First-principles data

Q: What does rev-vdW-DF2 give for tBuNH2 adsorbed on bare Co(0001) (non-dissociative adsorption, θ = 1.19 nm⁻²)?
A: The shortest bond from adsorbate N to surface Co is 2.11 Å.